First-principles data

formula & system & method & excess energy per unit surface area vs. the bulk and free H$_2$ molecules [J m⁻²] \\
\hline
hexagonal-diamond Ge(0001) slab & 13.4 Å film, hydrogen-capped & PBE & 0.294 \\
zinc-blende SiGe(110) slab & 9.8 Å film, hydrogen-capped & r2SCAN & 0.231 \\